Simulation summary

| formula | space group | case | functional | remark | result |
|---|---|---|---|---|---|
| HfZrSe4 | C2/m | sheet, 1 layer | r2SCAN+rVV10 | - | valence band maximum below the vacuum level 5.84 eV |
| SrCu2As2 | I4/mmm | (101) surface, 3.9 Å film | r²SCAN | doubtful: the smearing may have much effect on the result | E_vac − E_F 4.85 eV |